Calculations on MnP-type PtSi (ε_biaxial = -2%, strain plane (001)) with DFT (PBE) yield a density of states N(E) averaged over approximately EF ± 0.4 eV of 0.243 states/eV per atom.